DFT results

| Compound | Space group | System | measured | Theory | Remark | Electron affinity [eV] |
|---|---|---|---|---|---|---|
| rock-salt RbF | Fm-3m | (001) surface, 11.5 Å film | - | SCAN | - | 0.37 |
| rock-salt scandium nitride | Fm-3m | (0 0 1) surface plane, 9.0 Å slab | - | HSE06 | - | 3.00 |
| metacinnabar (mercury sulfide) | - | (1 1 0) surface plane, 6.2 Å slab | - | PBEsol | - | 4.67 |
| Bi2O2Se | I4/mmm | (100) surface, 7.7 Å film | - | PBEsol | - | 3.50 |
| BaSrF2I2 | - | freestanding sheet | - | PBE | - | 2.32 |
| Mg2ZnO3 | - | (001) slab, approximately 9 Å thick, {110} in cubic notation, with calcium replacing the outermost magnesium | - | PBE | - | 1.54 |
| platinum disulfide | P-3m1 | freestanding sheet, 3 ML | - | PBE+D3(BJ) | - | 4.87 |
| Ga2CS | R3m | (11-20) surface plane, 5.3 Å slab | - | HSE06@PBE | - | 4.17 |
| In4AlP5 | Imm2 | (1 0 0) surface plane, 8.3 Å slab | - | PBE+D3 | - | 3.81 |
| Sn2Pt2S3Se5 | Pm | sheet, 2 layers | - | HSE06@PBE | doubtful | 4.65 |
| WZ aluminum arsenide | - | (11-20) surface plane, 8.0 Å slab | AlAs (zincblende, F-43m): electron affinity 3.5 eV (298 K) | HSE06 | - | 3.63 |
| CuPt-ordered InAlP2 | R3m | (11-20) surface plane, 8.1 Å slab | - | rVV10 | - | 4.13 |